First-principles data

- Al4 Co1 Fe3 (P4/mmm): r2SCAN mean formation energy of a set of vacancies 1.79 eV
- Al1 Rh2 Y2 (Immm): r2SCAN mean formation energy of a set of vacancies 1.86 eV
- Ag1 In1 Sc2 (Fm-3m): r2SCAN mean formation energy of a set of vacancies 1.38 eV
- Ge3 Mo2 Sc3 (P63/mcm): r2SCAN mean formation energy of a set of vacancies 2.38 eV
- Fe3 Ga1 Sn2 (P6/mmm): r2SCAN mean formation energy of a set of vacancies 1.63 eV
- Ni3Si (Pm-3m): r2SCAN mean formation energy of a set of vacancies 1.61 eV
- Tb5Au2Bi (I4/mcm): r2SCAN mean formation energy of a set of vacancies 1.44 eV
- ZrCr2Al20 (Fd-3m): r2SCAN mean formation energy of a set of vacancies 0.45 eV